First-principles data

compound	space group	case	theory	remark	nuclear quadrupole coupling constant (NQCC) of gallium-69 [MHz]	EFG asymmetry (V_xx − V_yy)/V_zz	Voronoi spin population of the atom [electrons]	spin-up minus spin-down s occupation in the atom's PAW sphere [electrons]	N_p↑ − N_p↓ in the atom's PAW sphere [electrons]	d-projected spin magnetization within the atom's PAW sphere [electrons]
wurtzite gallium nitride	P6_3mc	aluminum-fluorine pair (Al_Ga–F_i), charge 0, spin 1/2, about Cs symmetry, nucleus: Ga with 4 N at 1.94 to 1.95 Å, 1.94 Å from the atom with the most spin, mean of 2 alike	HSE06	this charge is never the stable one	18.6	0.77	-0.006	-0.004	-0.009	0.003